Computed values

| compound | symmetry | case | functional | ε(2+/+) − Ev [eV] |
|---|---|---|---|---|
| PdGeO₄ | C2/m, monoclinic | oxygen interstitial (Oᵢ) | r2SCAN+rVV10 with HSE06 band edges | 0.47 |